DFT results

The recoil ejection of F from the surface of Si(111), with one H on each top Si atom, then modified (added HF: 0.9 per nm²) (kick along the outward normal to the F atom, which has 1 F-Si bond to the surface and is outermost, 1.15 nm² cell at 0 K) was studied in PBEsol on r2SCAN geometries (remark: the same calculation in r2SCAN missed its lab check on differences between elements' cohesive energies), where its frozen-atom removal energy (to take neutral F far away with every atom frozen) equals 6.20 eV.
Within RPBE on r2SCAN geometries, the recoil ejection of H from the surface of Si0.5Ge0.5(100), with OH on each dimer's Si and H on its Ge, on alternate sides of the row (kick along the outward normal to the H atom, which has 1 H-O bond to the surface and is outermost, 1.22 nm² cell at 0 K) (remark: not checked against measurements) is found to have a frozen-atom removal energy (to take neutral H far away with every atom frozen) of 4.01 eV.